Simulation summary

We ran HISS on a (11-20)-oriented surface of MgZrSe$_2$ in P6$_3$/mmc, #194 (9.3 Å thick film) (remark: doubtful: it includes the strain energy of another functional's geometry) and found that its surface energy is 1.1 J/m².